Calculated properties

- orthorhombic Ag₂ZnSiSe₂Te₂ (space group Fmm2, orthorhombic): BEEF-vdW density of states within about 0.4 eV of the Fermi level 0.102 states/eV per atom
- cubic CaRh₃O₄ (space group Pm-3n, cubic): PBEsol density of states within about 0.4 eV of the Fermi level 0.903 states/eV per atom
- rhombohedral Ag₄GeSb₃Te₈ (space group R-3m, rhombohedral), neutral germanium-on-tellurium antisite (next to 3 Ag and 3 Sb), cell size N_atoms = 32: PBEsol density of states within about 0.4 eV of the Fermi level 0.374 states/eV per atom
- tetragonal Mg₅RhAg (space group P4/mmm, tetragonal), palladium substituting for rhodium, 1-in-4 replacement: r²SCAN+rVV10 density of states within about 0.4 eV of the Fermi level 0.393 states/eV per atom
- orthorhombic HfZr₂N (space group Immm, orthorhombic), neutral oxygen interstitial, cell size N_atoms = 36: SG4 density of states within about 0.4 eV of the Fermi level 0.563 states/eV per atom
- SrLa2Cu3Ag3 (space group P-62m): r2SCAN density of states within about 0.4 eV of the Fermi level 0.602 states/eV per atom, energy of mixing from SrLa2Cu6 and SrLa2Ag6 in the P6/mmm structure 20.88 meV/atom
- orthorhombic W₂MoVS₈ (space group Imm2, orthorhombic), phosphorus substituting for sulfur (site 3 of 4), 1-in-16 replacement: optB88-vdW density of states within about 0.4 eV of the Fermi level 0.438 states/eV per atom
- monoclinic TiNi₂Te₃ (space group P2₁/m, monoclinic), hafnium substituting for titanium, 1-in-4 replacement: LDA density of states within about 0.4 eV of the Fermi level 0.797 states/eV per atom